crystal & system & method & remark & E$_{TS}$ − E$_{IS}$, with the reactants adsorbed separately as the initial state [eV] \\
\hline
reaction Pt(CH3)3(Cp)* + H* → Pt(CH3)3* + CpH* on Pt(111) & - & optB88-vdW//rev-vdW-DF2 & the same calculation in rev-vdW-DF2 missed its lab check; only an estimate, as no saddle converged & 0.70 \\
the reaction Al(C2H5)2* + CuCl* → Al(C2H5)2Cl* + Cu* on Al/Cu-terminated η2-CuAl(001) (axes b < c < a) & - & rev-vdW-DF2 & this method missed its lab check; the path's real top is probably higher; only an estimate, as no saddle converged & 0.58 \\
reaction Ru(EtCp)(dmpd)* + O* → Ru(CH3C(CH)CHC(CH2)CH3)(EtCp)* + OH* on Ru(10-15) precovered with 5.9 O per nm² & 1.69 nm² cell, dmpd: 2,4-dimethylpentadienyl & r²SCAN+rVV10//rev-vdW-DF2 & the same calculation in rev-vdW-DF2 missed its lab check on clean surfaces' barriers; the layer rearranges into a higher form than its reference, and a lower one may exist; the barrier may be far too high, as the path may not begin at the reactant's lowest pose; the search may have missed a lower arrangement of the layer & 1.80 \\
the reaction HfF2* + H* → HfF* + HF* on Hf/N-terminated HfN(100) & - & RPBE//rev-vdW-DF2 & freeing the products takes more than this barrier; the path's real top is probably higher; only an estimate, as no saddle converged; a reactant or product has no intact minimum & 3.08 \\
reaction Rh(acac)(CO)2* + H* → Rh(CO)2* + Hacac* on Rh(100) & Hacac: acetylacetone (enol), acac: acetylacetonate & rev-vdW-DF2 & this method missed its lab check; DFT didn't follow the whole path & 1.52 \\
the reaction Zr(C2H5)Br3* + H* → ZrBr3* + C2H6* on Al-terminated D023-ZrAl3(110) & - & rev-vdW-DF2 & this method missed its lab check & 0.80 \\
the reaction RuCl4* + AlH2* → AlH2Cl* + RuCl3* on Al/Ru-terminated RuAl(110) & - & optB88-vdW//rev-vdW-DF2 & the same calculation in rev-vdW-DF2 missed its lab check; further bonds break past the saddle & 0.83 \\
the reaction Ir(CH2CHCH2)(CO)3* + O* → Ir(CH2CCH2)(CO)3* + OH* on Ir(111) precovered with 7.4 O per nm² & 1.61 nm² cell & rev-vdW-DF2 & this method missed its lab check on clean surfaces' barriers; a ligand is bound by another atom than usual; an adsorbed state may be short-lived; the barrier may be far too high, as the path may not begin at the reactant's lowest pose & 1.59 \\
BH$_3$* + F* → BH$_2$* + HF* over Mo(321) at an F precoverage of 10.8 per nm² & 1.11 nm² cell & optB88-vdW//rev-vdW-DF2 & the same calculation in rev-vdW-DF2 missed its lab check on clean surfaces' barriers; the layer rearranges into a higher form than its reference, and a lower one may exist & 1.36 \\
the reaction Ni(tmeda)(CH3)Cl* + H* → Ni(tmeda)Cl* + CH4* on Al-terminated NiAl(100) & tmeda: tetramethylethylenediamine & r²SCAN+rVV10//rev-vdW-DF2 & the same calculation in rev-vdW-DF2 missed its lab check; a bond is so stretched that an adsorbate may be little more than its pieces & 1.21 \\
the reaction H2O* + F* → HF* + OH* on Al/Cu-terminated θ-CuAl2(101) & - & rev-vdW-DF2 & this method missed its lab check; a lower minimum lies just before the saddle & 0.71 \\
reaction H$_2$* + I* → HI* + H* on Mo/Si-terminated tetragonal MoSi$_2$(110) & - & r²SCAN+rVV10//rev-vdW-DF2 & the same calculation in rev-vdW-DF2 missed its lab check & 1.44 \\
elementary step W(CH$_3$)$_6$* + H* → W(CH$_3$)$_5$* + CH$_4$* on W(110) & - & r²SCAN+rVV10//rev-vdW-DF2 & the same calculation in rev-vdW-DF2 missed its lab check; the path may rise further; a lower path, on which other bonds change too, may exist; only an estimate, as no saddle converged; further bonds break past the saddle & 0.31 \\
reaction IrF6* + Si* → IrF5* + SiF* on Si-terminated IrSi(011) (axes b < a < c) precovered with 7.6 Si per nm² & 1.57 nm² cell & RPBE//rev-vdW-DF2 & the surface itself rearranges; an adsorbed state may be short-lived; it may split as it lands; only an estimate, as no saddle converged; the top lies below the separated reactants or products & -0.03 \\
Langmuir–Hinshelwood step Al(CH$_3$CH(CH$_2$)CH$_3$)2* + NiCl$_2$* → Al(CH$_3$CH(CH$_2$)CH$_3$)2Cl* + NiCl* on the Al-terminated Ni$_2$Al$_3$(10$\bar{1}$1) slab & - & optB88-vdW//rev-vdW-DF2 & the same calculation in rev-vdW-DF2 missed its lab check; a lower path, on which other bonds change too, may exist & 0.84 \\
elementary step NiCl$_2$* + Al* → AlCl* + NiCl* on Ni(111) & - & r²SCAN+rVV10//rev-vdW-DF2 & the same calculation in rev-vdW-DF2 missed its lab check; the saddle is only one stage's, and another may be higher; a lower minimum lies just before the saddle; DFT didn't follow the whole path; the top lies below the separated reactants or products & -0.10 \\